Simulation summary

Calculations on B on As's site in zinc-blende AlAs [F-43m] with DD-RSH-CAM yield an emission FWHM at 300 K for electron capture in charge state -1 of 0.33 eV.

Calculations on a Pt-for-Ti substitution in rutile TiO2 with DD-RSH-CAM (remark: a charge may not be stable) yield an emission FWHM at 300 K for electron capture in charge state +1 of 0.69 eV.

Calculations on a Li-for-B substitution in h-BN [P63/mmc] with HSE06 yield an emission FWHM at 300 K for electron capture in charge state 0 of 0.61 eV.

Calculations on a F-for-O substitution in tetragonal PbTiO3 [P4mm] (substitutional site 1b, coordination number 1 with Ti ligands, mean bond length at the site 1.76 Å) with HSE06 (remark: this method missed its lab check on levels) yield a PL FWHM (300 K, hole capture, initial charge 0) of 0.71 eV.

Calculations on an Er-for-Ga substitution in ordered Ga0.125Al0.875N [Cm] (alloy with ordered site occupancies) with DD-RSH-CAM yield an emission FWHM at 300 K for electron capture in charge state +1 of 0.61 eV.

With HSE06, we obtain for a W-for-Hf substitution in ordered Hf0.5Zr0.5O2 [P21] (alloy with ordered site occupancies) a PL FWHM (300 K, hole capture, initial charge +1) of 0.66 eV.

Calculations on W on La's site in hexagonal La2O3 [P-3m1] with DD-RSH-CAM yield a PL FWHM (300 K, hole capture, initial charge +2) of 0.76 eV.

Calculations on Ag on Sc's site in ScAl7N8 [Cm] (an ordered alloy) with HSE06 yield an emission FWHM at 300 K for electron capture in charge state -1 of 0.52 eV.

With HSE06, we obtain for C on Ge's site in Ge4Se3S [P-1] (an ordered alloy, on the 2i site with 3 Se neighbours at a mean 2.55 Å) an emission FWHM at 300 K for electron capture in charge state +1 of 0.33 eV.

With HSE06, we obtain for Ta in an interstitial position in AlSb (remark: a lower state may be missing; this method missed its lab check on levels) a PL FWHM (300 K, hole capture, initial charge 0) of 0.21 eV.

Calculations on a Fe-for-Si substitution in 4H-SiC (substitutional site 2b, coordination number 4 with C ligands, mean bond length at the site 1.89 Å) with DD-RSH-CAM (remark: this method missed its lab check on levels) yield an emission FWHM at 300 K for electron capture in charge state 0 of 0.36 eV.

With DD-RSH-CAM, we obtain for Ti in an interstitial position in GaAs (remark: a lower state may be missing; this method missed its lab check on levels) an emission FWHM at 300 K for electron capture in charge state +2 of 0.18 eV.

With HSE06, we obtain for Pb on Al's site in alpha-Al2O3 [R-3c] (remark: a charge may not be stable; this method missed its lab check on levels) a PL FWHM (300 K, hole capture, initial charge 0) of 0.82 eV.

Calculations on Mo in an interstitial position in zinc-blende AlP with HSE06 (remark: a lower state may be missing; this method missed its lab check on levels) yield a PL FWHM (300 K, hole capture, initial charge 0) of 0.26 eV.

Calculations on a Ge-for-Se substitution in 2H-MoSe2 [P63/mmc] with HSE06 yield an emission FWHM at 300 K for electron capture in charge state 0 of 0.26 eV.

With HSE06, we obtain for N in an interstitial position in YAG (Y3Al5O12) (remark: a lower state may be missing; this method missed its lab check on levels) a PL FWHM (300 K, hole capture, initial charge -1) of 0.84 eV.

Calculations on a Ta-for-Y substitution in trigonal YOF with HSE06 yield a PL FWHM (300 K, hole capture, initial charge +1) of 0.77 eV.

With HSE06, we obtain for a Ru-for-Ta substitution in B-Ta2O5 an emission FWHM at 300 K for electron capture in charge state 0 of 0.65 eV.

With DD-RSH-CAM, we obtain for Nb on Zr's site in ZrO2 [Pca21] (remark: this method missed its lab check on levels) a PL FWHM (300 K, hole capture, initial charge 0) of 0.72 eV.

Calculations on a Co-for-Si substitution in ordered Ge0.25Si0.75 [P-4m2] (ordered alloy, 4-fold Si-coordinated 1c site, mean host bond length 2.36 Å) with HSE06 (remark: this method missed its lab check on levels) yield a PL FWHM (300 K, hole capture, initial charge -1) of 0.21 eV.

Calculations on a Cd-for-Si substitution in alpha-Si3N4 (Wyckoff 6c, CN = 4 (N), d_avg = 1.73 Å) with HSE06 yield an emission FWHM at 300 K for electron capture in charge state -1 of 0.68 eV.

With HSE06, we obtain for a N-for-O substitution in MgO (remark: not checked against measurements) an emission FWHM at 300 K for electron capture in charge state 0 of 0.76 eV.

With HSE06, we obtain for a Ca-for-Nb substitution in B-Nb2O5 [C2/c] (remark: a charge may not be stable) an emission FWHM at 300 K for electron capture in charge state -2 of 0.86 eV.

With DD-RSH-CAM, we obtain for Mn on Si's site in diamond cubic Si [Fd-3m] (remark: this method missed its lab check on levels) a PL FWHM (300 K, hole capture, initial charge -1) of 0.20 eV.